Calculated properties

r2SCAN meta-GGA predicts that NiCa₄O₆ [R-3c] has a formation energy per atom of -2.64 eV/atom. DFT (PBE) predicts that ZnNa₂Si₅ [I-42d] has a formation energy per atom of -0.02 eV/atom. r2SCAN meta-GGA predicts that Sn₂Mg₂Li [R-3m] has a formation energy per atom of -0.12 eV/atom. r2SCAN meta-GGA gives Al₄Sb₂O₉ [P321] a formation energy per atom of -2.67 eV/atom. r2SCAN+rVV10 predicts that YGeBi [Cmcm] has a formation energy per atom of -0.68 eV/atom. r2SCAN meta-GGA gives ordered Hf₀.₂₅Zr₀.₇₅Fe₂ [R3m] a formation energy per atom of -0.21 eV/atom. r2SCAN meta-GGA gives AlBeTi₂B [Amm2] a formation energy per atom of -0.57 eV/atom. r2SCAN meta-GGA gives BiLaS [P4/nmm] a formation energy per atom of -1.71 eV/atom.